First-principles data

N_O defect in a-In-Ga-Zn-O with a cation ratio of In:Ga:Zn = 3:2:1, host O site with Ga/Zn/In/In neighbours originally at 1.89/1.94/2.18/2.49 Å by HSE06 (relaxed in HSE06) (remark: a learned potential made the glass; not checked against measurements, and a related check on crystals missed; one site in one model) → energy change on filling the oxygen vacancy from ½N$_{2}$ (charge 0 before and -1 after, Fermi level at the conduction band edge, negative if favourable) -0.08 eV, energy change on filling the oxygen vacancy from ½N$_{2}$ (charge +2 before and -1 after, Fermi level at the conduction band edge, negative if favourable) -0.22 eV